clean RuAl(110) surface, surface Ru atom (bonded to 6 Al and 4 Ru, and to C and Al of the adsorbate; 0.1 Å above the adsorbate-free surface's top heavy atom) beside reacted AlMe2(OiPr) (split into C4H10AlO (on Al and Ru) and CH3 (on Ru)), adsorbed at an areal density of 1.00/nm² | RPBE ΔSCF on r2SCAN+rVV10 geometries (remark: its lab check passed, but had no case like this; other products may be lower) | Ru 3d5/2 CLS relative to the substrate component 0.20 eV